Compound  Symmetry  Case  Method  Lowest optical phonon at the zone centre (negative if imaginary) [cm⁻¹]
orthorhombic Si4C3Ge  Pmm2, no. 25  +1% biaxial strain in the (001) plane  r2SCAN meta-GGA  151.9
tetragonal Be2ZnHgS4  P-42m, no. 111  -  HSE06 hybrid DFT  68.80